Calculated properties

Calculations on monoclinic BaCa<sub>3</sub>B<sub>16</sub>O<sub>28</sub> [Pm, no. 6] with r2SCAN meta-GGA yield a net magnetic moment μ of 0.00 μB per atom.